When tetragonal Au2Ag2Ga (space group P4/mbm) (-1% axial strain in the [110] direction) is calculated with optB88-vdW, the average DOS within approximately ±0.2 eV of the Fermi level is 0.301 states/eV per atom. When monoclinic MoFe3B4 (space group Cc) is calculated with optPBE-vdW, the magnetization M is 0.61 μB per atom. We ran GW (G0W0@HSE06) on rhombohedral TiNBr (space group R-3m) (+1.5% biaxial strain in (0001), no Poisson relaxation) and found that its calculated energy gap is 1.92 eV. When LaAlSe2 (space group Cm) (at 6 GPa) is calculated with DFT (r2SCAN), the photon energy at which the absorption coefficient reaches 10 μm⁻¹ is 1.321 eV, the R at 589 nm is 44.01 %, the index of refraction at 589 nm is 4.044, the optical extinction coefficient at a wavelength of 589 nm is 1.857, the index of refraction at 193 nm is 2.064 and the optical extinction coefficient at a wavelength of 193 nm is 2.201. When cubic Pt7Ag (space group Fm-3m) is calculated with DFT (LDA), the average DOS within approximately ±0.2 eV of the Fermi level is 1.364 states/eV per atom. When orthorhombic Sc2Te3 (space group Fddd) is calculated with DFT (r2SCAN), the ΔEf is -1.45 eV per atom. When CoCu (space group P3m1) (at 2 GPa) is calculated with DFT-PBEsol, the volume is 10.7 Å³ per atom. When tetragonal Yb2Sc2O (space group P4/mmm) (P = 8 GPa) is calculated with hybrid DFT (HSE06), the average DOS within approximately ±0.2 eV of the Fermi level is 0.734 states/eV per atom. We ran DFT-PBEsol on tetragonal CdTiO3 (space group I4/mcm) and found that its hole eff. mass (directional harmonic avg.) is 1.806 m_0. When tetragonal AgGa6Sn (space group P4/mmm) is calculated with DFT-PBEsol, the average DOS within approximately ±0.2 eV of the Fermi level is 0.391 states/eV per atom. We ran DFT (r2SCAN) on Zr2FeCoNi2GaAl (space group Pmm2) and found that its average DOS within approximately ±0.2 eV of the Fermi level is 0.365 states/eV per atom, its spin polarisation in the vicinity of the Fermi level is 79.40 % and its largest atomic spin magnetic moment is 1.392 μ_B. We ran mBEEF on monoclinic Ni3AgCu4 (space group P2/m) (remark: doubtful: it includes the strain energy of another functional's geometry) and found that its ΔEf is 0.12 eV per atom. We ran r2SCAN+D3(BJ) on 1T-NbS2 (space group P-3m1) (+2% [11-20] uniaxial strain, lateral dimensions fixed) and found that its average DOS within approximately ±0.2 eV of the Fermi level is 0.628 states/eV per atom, its mean Fermi speed is 4.397 10⁵ m/s, its strain-induced change in total energy is 3.575 meV atom⁻¹ and its uniaxial stress σ (positive in tension) is 3.127 GPa. When monoclinic C7H5IO2 (space group P21) is calculated with DFT (LDA), the calculated minimum direct band gap is 2.341 eV. When tetragonal Fe2TeS6 (space group P42/mnm) is calculated with DFT (r2SCAN), the cell length a is 5.696 Å, the c-axis lattice parameter is 10.87 Å, the theoretical density is 4.066 g/cm^3, the average nearest-neighbor distance is 2.278 Å, the distance from sulfur to the closest atom in its first coordination shell is 2.222 Å and the maximum distance from S to its first-shell neighbors is 2.776 Å. When monoclinic LaY3Ge2Mo2O16 (space group C2) is calculated with TASK (remark: doubtful), the hole eff. mass (directional harmonic avg.) is 4.511 m_0. We ran DFT-PBEsol on antifluorite Mg2C and found that its volume is 13.3 Å³ per atom. We ran PBEsol+DMFT on rhombohedral MoSi4C5 (space group R3m) and found that its highest long-lived on-site d-electron moment in the paramagnetic (PM) phase is 0.111 μ_B, its maximum short-time (τ = 0) d-shell moment is 1.741 μ_B and its QP mass enhancement is 1.123. When stannite Cu2CdGeSe4 (space group I-42m) (-2.4% uniaxial strain along [110]) is calculated with SOGGA, the calculated energy gap is 0.00 eV. When unstrained Cu2CdGeSe4 (α, stannite type, I-42m) is measured, the band gap is 1.2 eV. We ran WC on HfWSi (space group P-62m) and found that its average DOS within approximately ±0.2 eV of the Fermi level is 0.952 states/eV per atom. When monoclinic AlBiSe (space group P21/m) is calculated with HSE06+D3, the calculated minimum direct band gap is 1.268 eV. We ran MACE-MPA-0 (machine-learned potential) on MoMnSe4 (space group C2/m) (remark: doubtful: it includes the strain energy of another functional's geometry) and found that its ΔEf is -0.41 eV per atom. When rhombohedral MgSc2O (space group R-3m) is calculated with SevenNet-l3i5 (machine-learned potential), the Voigt–Reuss–Hill shear modulus is 47.63 GPa, the E_VRH is 125.5 GPa, the elastic constant C11 is 201.1 GPa, the elastic constant C12 is 109.3 GPa, the elastic constant C13 is 54.54 GPa and the elastic constant C33 is 200.8 GPa. We ran DFT (r2SCAN) on tetragonal Cs2RbNbOF5 (space group I4mm) (+1% equibiaxial strain in (100)) and found that its volume is 21.0 Å³ per atom.